Calculations on F diffusion along the Σ13 (31-40)[0001] symmetric tilt grain boundary in hcp Ru with PBEsol (remark: the same calculation in r2SCAN missed its lab check) yield a migration barrier of the pair of substitutional F and a vacancy on Ru sites (along [0001]) of 1.58 eV, a migration barrier of the pair of substitutional F and a vacancy on Ru sites (along [5-720]) of 1.80 eV, a migration barrier of the interstitial F (along [0001]) of 1.13 eV and a migration barrier of the interstitial F (along [5-720]) of 1.81 eV.